Q: What does r²SCAN+U give for triclinic BaMoF6 [P-1, #2] (remark: without LO-TO splitting)?
A: The ω_max(Γ) is 609 cm-1.

Q: What does r²SCAN give for hexagonal Ca2Ti3O8 [P63mc, #186] (remark: has imaginary modes; without LO-TO splitting)?
A: The ω_max(Γ) is 715 cm-1.

Q: What does r²SCAN+rVV10 give for rhombohedral Bi2MgTe4 [R-3m, #166] (remark: without LO-TO splitting)?
A: The ω_max(Γ) is 215 cm-1.

Q: What does r²SCAN give for rhombohedral CuMn3Sn2S8 [R3m, #160] (remark: without LO-TO splitting)?
A: The ω_max(Γ) is 353 cm-1.

Q: What does r²SCAN give for rhombohedral Ti2Fe3Sb2 [R3m, #160] (remark: without LO-TO splitting)?
A: The ω_max(Γ) is 267 cm-1.

Q: What does r²SCAN give for monoclinic YZnF5 [C2/c, #15] (remark: without LO-TO splitting)?
A: The ω_max(Γ) is 555 cm-1.

Q: What does r²SCAN+U give for monoclinic MgMnGe2O6 [C2/c, #15] (remark: without LO-TO splitting)?
A: The ω_max(Γ) is 846 cm-1.

Task: estimate the r²SCAN result for cubic Y6Pt13Ga4 [Im-3m, #229] (remark: without LO-TO splitting).
Answer: ω_max(Γ) 236 cm-1

Q: What does r²SCAN+U give for eldfellite (sodium iron(III) sulfate) (remark: without LO-TO splitting)?
A: The ω_max(Γ) is 1302 cm-1.

Task: estimate the r²SCAN result for trigonal ordered Na0.5Li0.5NbO2 [P-3m1, #164] (remark: without LO-TO splitting).
Answer: ω_max(Γ) 707 cm-1

Task: estimate the r²SCAN result for BaRu2O6 [Pbam] (remark: without LO-TO splitting).
Answer: ω_max(Γ) 696 cm-1

Task: estimate the r²SCAN+rVV10 result for monoclinic Y2NBr2Cl [C2/m, #12] (remark: without LO-TO splitting).
Answer: ω_max(Γ) 597 cm-1